DFT results

1. ScAsTe(010) surface [Pnma], t_film = 7.8 Å: MS1 (remark: doubtful: it includes the strain energy of another functional's geometry) surface energy γ 0.88 J m⁻²